r2SCAN meta-GGA gives LiSrAlF6 in P-31c a 1D u_rms(Li) at 298 K of 0.124 Å, a 1D u_rms(Sr) at 298 K of 0.099 Å, a 1D u_rms(Al) at 298 K of 0.091 Å and a 1D u_rms(F) at 298 K of 0.128 Å.